Calculated properties

[DD-PBE0 on HSE06 geometries] HfO2 (space group Pca2_1), tantalum dopant on a hafnium site, charge -1, spin 1, about C1 symmetry, nucleus: O with 3 Hf at 2.14 to 2.20 Å and 1 Ta at 2.17 Å, 2.17 Å from the atom with the most spin (remark: the electron may be partly the host's own): isotropic ¹⁷O hyperfine coupling a = 1.54 MHz, axial ¹⁷O hyperfine coupling b (A∥ = a + 2b) = 1.39 MHz, quadrupole coupling eQVzz/h of ¹⁷O = -1.05 MHz, net spin on the atom (in its Voronoi cell) = 0.062 electrons